DFT results

1. antifluorite diiridium phosphide: PBEsol softest optical mode frequency at q = 0 (negative if unstable) 184.2 cm⁻¹
2. CaZnO2 in P3m1, no. 156, at 0.5 GPa: PBE calculated electronic band gap 1.59 eV
3. InAlAs2 in P3m1, no. 156: PBE G_H 30.73 GPa, Young's modulus (Voigt–Reuss–Hill average) 78.10 GPa, elastic stiffness constant C11 100.7 GPa, elastic stiffness constant C12 39.18 GPa, elastic stiffness constant C13 27.97 GPa
4. La2AgGaSb4 in P-4m2: LDA formation energy per atom -0.67 eV atom⁻¹